Simulation summary

O vacancy close to the GaN(0001)/Al2O3 interface, a-Al2O3/GaN(000-1) N-face, interface 2, 1.1 Å into the a-Al2O3
functional: TASK
remark: one site in one model; the defect moves or rebonds away from this site; a lower structure may be missing; the same calculation in HSE06 missed its lab check
Fermi level position above the GaN VBM where the stable charge state changes between +2 and 0: 2.67 eV

B diffusion along the Σ3 (111)[1-10] symmetric tilt grain boundary in fcc Cu
functional: RPBE
remark: the same calculation in r2SCAN missed its lab check
Em(B_i) along [1-10]: 0.69 eV
Em(B_i) along [11-2]: 0.69 eV

amorphous In-Ga-Zn oxide (In:Ga:Zn = 3:1:1), In atom (bonded to 5 O at 2.11 to 2.18 Å), defect-free, quenched sample 8
functional: LAK on r²SCAN geometries
remark: such values missed their lab check, which had only other elements; a learned potential made the glass
¹¹⁵In NMR quadrupolar coupling parameter C_Q: 226 MHz

α-aluminum oxide, defect pair of a Mg-for-Al substitution and a F-for-O substitution, charge +1, spin 1/2, about C1 symmetry, nucleus: Mg with 1 F at 1.93 Å and 5 O at 1.93 to 2.22 Å, part of the defect, 2.22 Å from the atom with the most spin
functional: HSE
remark: HSE06, which gave the structure, may spread the hole too far
e²qQ/h for ²⁵Mg: 16.7 MHz
η_EFG: 0.21
Voronoi atomic spin population ρ: 0.005 electrons
integrated s spin density inside the atomic PAW sphere: -0.001 electrons
d-orbital spin population in the atom's PAW sphere: 0.001 electrons

Zr-site In in amorphous Cu50Zr50, site-averaged
functional: RPBE on r²SCAN geometries
remark: not checked against measurements; a learned potential made the glass; only 1 site gave a value
E_f of the substitutional defect relative to bulk In and bulk Zr: -0.14 eV

zinc-blende SiC (3C, F-43m) containing 7.6×10²⁰ Be atoms/cm³ in place of 1.56% of the Si atoms, ordered doping, neutral 3m-symmetry centers, lattice parameters constrained to undoped r2SCAN values, excluding spin-orbit coupling
functional: r²SCAN
remark: the same calculation in HSE06 missed its lab check; another form is close in energy, and other methods may prefer it
computed hole-induced band gap change in the pristine host (jellium model, equal carrier density): 0.019 eV
optical effective mass for the same hole doping modelled by a uniform neutralising background instead of dopants: 0.690 mₑ
unscreened plasma energy of the undoped host at the same hole concentration with a jellium background: 1.23 eV

bare β-Si3N4(10-10), C atom (bonded to 3 H and C) of intact adsorbed acetic acid, coverage 0.76 per nm²
functional: r²SCAN+rVV10
remark: at best metastable, as a reacted form is lower; a bond of the surface opens
interatomic distance between bonded C and H atoms: 1.09 Å
C–C bond length: 1.50 Å
vertical offset Δz from the highest non-H atom of the pre-adsorption surface: 3.1 Å

Cl-covered Si0.5Ge0.5(100) surface (2×1, 1 Cl on each dimer atom), etch step (*Ge)2(*GeCl)SiCl + H(g) → (*Ge)2SiHCl + *GeCl• (H• breaking the Si-Ge dimer bond, from the Si side), initial-state d(Si–Cl) = 2.04 Å, d(Si–Ge) = 2.38, 2.39, 2.46 Å, broken bond 2.46 Å, 1.22 nm² surface cell
functional: r²SCAN+rVV10
remark: not checked against measurements; one random arrangement of the alloy
ΔE_rxn from isolated reactants to product: -1.50 eV

amorphous Ga-Zn mixed oxide with a molar Ga-to-Zn ratio of 1:2, Zn atom (bonded to 4 O at 1.92 to 2.05 Å) (the lower in coupling of 2 such), quenched structure 5, no defects
functional: LAK on r²SCAN geometries
remark: such values missed their lab check; a learned potential made the glass; the sign means little, as η is near 1
C_Q(⁶⁷Zn): -22.5 MHz

Mg-segregated W(001)/TiN(001) coincidence interface, 1 solute per 0.80 nm², 8:9 surface unit cell match, twist angle 45°, TiN strain -0.2% and -0.2%
functional: r²SCAN
remark: not checked against measurements; an idealized interface, with no sites tried inside the TiN
ΔE_seg^s, bulk W substitutional site → TiN fracture surface (negative if segregation is favored): -0.16 eV

carbon in Fd-3m, No. 227, defect pair of Mg at a substitutional site and Mg at a substitutional site, ground-state configuration in each charge state
functional: HSE
lowest principal elastic dipole moment at charge -2 and EF = Ev (positive sign: defect expands the lattice): 23.7 eV
middle of the three eigenvalues of the elastic dipole P, charge state q = -2, Fermi level pinned at the VBM, P > 0 for expansion: 66.3 eV
largest principal elastic dipole component, q = -2, Fermi level referenced to and set at the VBM (positive sign for lattice dilation): 66.3 eV

amorphous InGaZnO4 with 6.9 OH per nm², reaction O-H* + GaCl3 → O-GaCl2* + HCl (first ligand exchange), 1.16 nm² cell
functional: RPBE//r²SCAN+rVV10
remark: r2SCAN+rVV10 missed its lab check on barriers; one patch of a glass that a learned potential made
activation energy from the adsorbed state: 1.21 eV
barrier height measured from the separated reactants: 0.20 eV
ΔE‡_rev, largest minimum-to-saddle increase: 0.23 eV
overall Ea (max. rise from any state to a later state, incl. desorption): 1.21 eV

tungsten carbide in P-6m2, No. 187, vacancy-mediated Re diffusion, replacing tungsten, with a tungsten-site vacancy as its partner
functional: optB86b-vdW on r²SCAN geometries
remark: not checked against measurements; activation energies built on it missed their lab check
diffusion barrier along [001]: 4.11 eV
Em (3D), upper bound: 4.59 eV
maximum saddle-point energy of the dopant-moving jumps, with the lowest dopant–vacancy pair as zero: 3.55 eV

antimony(III) telluride, Te primary knock-on atom (PKA), tetradymite structure, primary knock-on atom coordinated by 3 Sb, 140-atom simulation cell at 0 K with the r2SCAN+rVV10 lattice, Miller-Bravais recoil direction [0.09 0.91 -1 0.08], 16° from the nearest bond direction, straight-line path passing 0.8 Å from the Sb atom 2.9 Å ahead
functional: r²SCAN molecular dynamics
remark: not checked against measurements
displacement threshold energy Ed for creating a stable defect of any kind: 16.4 eV

C-type yttria, defect pair of a Si-for-Y substitution and a F-for-O substitution, charge -2, C1 symmetry, local vibrational mode: the 2nd highest of 2 found about its light atoms, mainly a stretch of O-Si
functional: r²SCAN
remark: its lab check passed, but had no case like this; the structure may be metastable in r2SCAN; may lie within the host's longitudinal optical band
ω_harm: 635 cm-1
harmonic frequency with the defect's ²⁸Si replaced by ³⁰Si: 633 cm-1

gas-phase dissociation Pt(CO)2(PMe3) → Pt(CO)2 + PMe3
functional: r²SCAN-D4//ωB97X-D3(BJ)
remark: not checked against measurements
BDE(0 K): 1.59 eV